Computed values

According to r2SCAN+rVV10, a parallel bilayer of Bi2Se3 with its upper layer shifted 1/6 of the cell's long diagonal from AbCaB BcAbC stacking (sites lettered from the bottom, anions in capitals, AbCaB CaBcA is at 1/3) (remark: not checked against measurements) has an energy relative to AbCaB CaBcA stacking of 77.50 meV per unit cell and an interlayer spacing between the facing atomic planes of 3.376 Å.